Calculated properties

Fe(BC4N4)2·2H2O in I-42d by r²SCAN+rVV10 shifted to the HSE06 gap → ordinary refractive index at 589 nm 1.64, index of refraction along c at a wavelength of 589 nm 1.58
trigonal W2MoSe2S4 in #156 by r²SCAN+rVV10 shifted to the HSE06 gap → ordinary refractive index at 589 nm 4.62, index of refraction along c at a wavelength of 589 nm 3.12
triclinic C26H32N4O8Zn in #2 by r²SCAN+rVV10 shifted to the HSE06 gap → n (λ = 589 nm, E at 51° to c) 1.54, refractive index at 589 nm in a direction 28° from the b axis 1.82, refractive index at 589 nm for light polarized at 28° to a 1.86
rhombohedral TlAg2RhF6 in #148 by r²SCAN shifted to the HSE06 gap → ordinary refractive index at 589 nm 1.88, index of refraction along c at a wavelength of 589 nm 1.90
monoclinic Pa2N3Cl in #12 by r²SCAN+rVV10 shifted to the HSE06 gap → index of refraction along a at a wavelength of 589 nm 2.60, index of refraction along c at a wavelength of 589 nm 2.91, refractive index for 589 nm light polarised parallel to the b-axis 2.92
orthorhombic CuScSnSe3 in #62 by r²SCAN shifted to the HSE06 gap → index of refraction along a at a wavelength of 589 nm 3.47, refractive index for 589 nm light polarised parallel to the b-axis 3.58, index of refraction along c at a wavelength of 589 nm 3.71
triclinic C28H18N4O2 in #2 by r²SCAN+rVV10 shifted to the HSE06 gap → n (λ = 589 nm, E at 45° to c) 1.65, refractive index at 589 nm in a direction 44° from the b axis 2.37, refractive index at 589 nm for light polarized at 49° to a 3.95
Bi3V16O32 in P1 by r²SCAN+U shifted to the HSE06 gap → refractive index at 589 nm in a direction 45° from the b axis 2.24, refractive index at 589 nm for light polarized at 30° to a 2.45, n (λ = 589 nm, E at 46° to c) 2.73
rhombohedral Na3Tl3CdCl8 in #166 by r²SCAN+rVV10 shifted to the HSE06 gap → ordinary refractive index at 589 nm 1.86, index of refraction along c at a wavelength of 589 nm 1.93
monoclinic NaPu(PO4)2 in #12 by r²SCAN shifted to the HSE06 gap → n (λ = 589 nm, E at 36° to c) 2.06, refractive index at 589 nm for light polarized at 44° to a 2.17, refractive index at 589 nm in a direction 29° from the b axis 2.43
NASICON CuTi2(PO4)3 by r²SCAN shifted to the HSE06 gap → ordinary refractive index at 589 nm 2.05, index of refraction along c at a wavelength of 589 nm 2.51
triclinic C18H17FN2O in #2 by r²SCAN+rVV10 shifted to the HSE06 gap → refractive index at 589 nm for light polarized at 31° to a 1.63, refractive index at 589 nm in a direction 23° from the b axis 1.92, n (λ = 589 nm, E at 48° to c) 2.00
orthorhombic SrSO4 in #63 by r²SCAN shifted to the HSE06 gap → index of refraction along a at a wavelength of 589 nm 1.59, refractive index for 589 nm light polarised parallel to the b-axis 1.62, index of refraction along c at a wavelength of 589 nm 1.59; vs experimental value: SrSO4 (celestine): refractive index 1.624 (at 589 nm, orthorhombic)
monoclinic NaTl3In2Br6 in #12 by r²SCAN+rVV10 shifted to the HSE06 gap → refractive index at 589 nm normal to the ab plane 2.42, refractive index for 589 nm light polarised parallel to the b-axis 2.42, index of refraction along a at a wavelength of 589 nm 2.43
orthorhombic SrLuCuS3 in #63 by r²SCAN shifted to the HSE06 gap → index of refraction along a at a wavelength of 589 nm 2.58, refractive index for 589 nm light polarised parallel to the b-axis 2.50, index of refraction along c at a wavelength of 589 nm 2.57
monoclinic CaBiCrO5 in #14 by r²SCAN+U shifted to the HSE06 gap → refractive index at 589 nm for light polarized at 3° to a 2.07, refractive index at 589 nm nearly normal to the ab plane 2.34, refractive index for 589 nm light polarised parallel to the b-axis 2.59
orthorhombic CsPbBr2Cl in #63 by r²SCAN shifted to the HSE06 gap with spin–orbit coupling → index of refraction along a at a wavelength of 589 nm 2.14, refractive index for 589 nm light polarised parallel to the b-axis 2.07, index of refraction along c at a wavelength of 589 nm 2.06
orthorhombic Na2AsTe2 in #19 by r²SCAN+rVV10 shifted to the HSE06 gap → index of refraction along a at a wavelength of 589 nm 3.47, refractive index for 589 nm light polarised parallel to the b-axis 2.95, index of refraction along c at a wavelength of 589 nm 3.45
Na4LiCo3O8 in C2/m by r²SCAN+U shifted to the HSE06 gap → n (λ = 589 nm, E at 18° to c) 2.23, refractive index for 589 nm light polarised parallel to the b-axis 2.67, refractive index at 589 nm for light polarized at 15° to a 2.86
orthorhombic CaCu4S3 in #63 by r²SCAN shifted to the HSE06 gap → index of refraction along a at a wavelength of 589 nm 3.23, refractive index for 589 nm light polarised parallel to the b-axis 3.23, index of refraction along c at a wavelength of 589 nm 3.08
monoclinic ZnInSnCl5 in #15 by r²SCAN+rVV10 shifted to the HSE06 gap → refractive index at 589 nm nearly normal to the ab plane 2.03, refractive index at 589 nm for light polarized at 3° to a 2.07, refractive index for 589 nm light polarised parallel to the b-axis 2.09
monoclinic AgPuTeSe in #12 by r²SCAN+rVV10 shifted to the HSE06 gap → index of refraction along a at a wavelength of 589 nm 3.18, refractive index at 589 nm normal to the ab plane 3.24, refractive index for 589 nm light polarised parallel to the b-axis 3.52
rhombohedral BiGaTe2 in #166 by r²SCAN+rVV10 shifted to the HSE06 gap → ordinary refractive index at 589 nm 2.95, index of refraction along c at a wavelength of 589 nm 2.35
tetragonal CuBe2GaSe4 in #121 by r²SCAN shifted to the HSE06 gap → ordinary refractive index at 589 nm 2.70, index of refraction along c at a wavelength of 589 nm 2.71
rhombohedral Pu2H4Se in #166 by r²SCAN shifted to the HSE06 gap → ordinary refractive index at 589 nm 2.92, index of refraction along c at a wavelength of 589 nm 2.76
monoclinic Tl2Ag2PaSe4 in #12 by r²SCAN+rVV10 shifted to the HSE06 gap → refractive index at 589 nm for light polarized at 5° to a 2.96, refractive index at 589 nm nearly normal to the ac plane 3.00, refractive index at 589 nm nearly normal to the ab plane 3.10
triclinic C14H32B2MnO18 in #2 by r²SCAN+rVV10 shifted to the HSE06 gap → index of refraction along a at a wavelength of 589 nm 1.47, refractive index at 589 nm nearly normal to the ac plane 1.68, n (λ = 589 nm, E at 4° to c) 1.73
monoclinic CaMgNbO4F in #15 by r²SCAN shifted to the HSE06 gap → refractive index at 589 nm for light polarized at 11° to a 1.82, n (λ = 589 nm, E at 37° to c) 1.83, refractive index for 589 nm light polarised parallel to the b-axis 1.85
FrTaB2O6 in Pmn21 by r²SCAN shifted to the HSE06 gap → index of refraction along a at a wavelength of 589 nm 1.80, refractive index for 589 nm light polarised parallel to the b-axis 1.83, index of refraction along c at a wavelength of 589 nm 1.81
Bi3GaO6 in P21/c by r²SCAN shifted to the HSE06 gap with spin–orbit coupling → n (λ = 589 nm, E at 46° to c) 2.80, refractive index at 589 nm for light polarized at 13° to a 2.82, refractive index for 589 nm light polarised parallel to the b-axis 2.82
beta-BaCu4S3 by r²SCAN shifted to the HSE06 gap → index of refraction along a at a wavelength of 589 nm 3.31, refractive index for 589 nm light polarised parallel to the b-axis 3.10, index of refraction along c at a wavelength of 589 nm 3.04
Pr3GeO5(PO4) in P21/c by r²SCAN shifted to the HSE06 gap → refractive index at 589 nm nearly normal to the bc plane 1.85, refractive index for 589 nm light polarised parallel to the b-axis 1.87, n (λ = 589 nm, E at 7° to c) 1.87